With DFT (r2SCAN), we obtain for CaNiF6 (R-3) (+3.6% biaxial strain in the (11-20) plane) a median photon energy of the optical transitions of 5.209 eV, an E_strained − E_unstrained of 4.537 meV/atom and a mean in-plane stress σ_∥ (positive = tensile) of 1.986 GPa.
Calculations on aluminium monoselenide (Pnnm) with TASK yield a median photon energy of the optical transitions of 6.598 eV.
With MS1, we obtain for MgPb3S2SeTe (I4mm) (+0.8% uniaxial strain along [110]) a median photon energy of the optical transitions of 2.987 eV.
Calculations on IrAsS (Pmn21) with HSE06+BSE yield a median photon energy of the optical transitions of 4.528 eV.
Calculations on cubic potassium metaniobate (+0.5% uniaxial strain along [001]) with DFT (PBEsol) yield a median photon energy of the optical transitions of 5.052 eV, an E_strained − E_unstrained of 0.334 meV/atom and a uniaxial stress (+ tensile, − compressive) of 1.913 GPa.
Calculations on Ag3TiF7 (R3m) with DFT (PBEsol) yield a median photon energy of the optical transitions of 6.614 eV.
With r2SCAN+D3(BJ), we obtain for sulfurous anhydride (Aea2) a median photon energy of the optical transitions of 9.460 eV.
With r2SCAN+rVV10, we obtain for MoO3-II (P21/m) (+1.5% shear strain between [100] and [010]) a median photon energy of the optical transitions of 5.896 eV, an E_strained − E_unstrained of 0.626 meV/atom and a shear stress of 1.071 GPa.
Calculations on LiBaAgHfS4 (P-42c) with MS1 yield a median photon energy of the optical transitions of 6.093 eV.
Calculations on LuScCu2O2Se2 (P4mm) with mBJ yield a median photon energy of the optical transitions of 5.928 eV.
With MN15-L, we obtain for HfPtS3Te (P3m1) (+1.5% uniaxial strain along [0001]) a median photon energy of the optical transitions of 3.277 eV.
Calculations on lutetium sesquisulfide (Pnma) (on the lattice of Sb2S3) with rev-vdW-DF2 yield a median photon energy of the optical transitions of 4.931 eV.
With HSE06+BSE, we obtain for antimony chloride oxide (P4/nmm) a median photon energy of the optical transitions of 5.577 eV.
Calculations on Mg2SnSiN4 (I-42m) (+1% uniaxial strain along [001]) with vdW-DF2 yield a median photon energy of the optical transitions of 7.164 eV.
With LAK, we obtain for Cd2GeO4 (I4/mmm) (on the lattice of Pb2GeO4) a median photon energy of the optical transitions of 5.534 eV.
Calculations on Cd5HgSSe5 (P3m1) with DFT (r2SCAN) yield a median photon energy of the optical transitions of 4.817 eV.